{"compound": "Ruddlesden-Popper TiSr2O4", "method": "HSEsol", "remark": "the highest polar mode's", "long-wavelength transverse optical (TO) phonon frequency [cm^-1]": 566}
{"compound": "Pb3O4", "space_group": "No. 135", "method": "revPBE", "heat of formation [eV per atom]": -0.91, "measured": "formation enthalpy -734.7 kJ/mol (tetragonal, 298 K)"}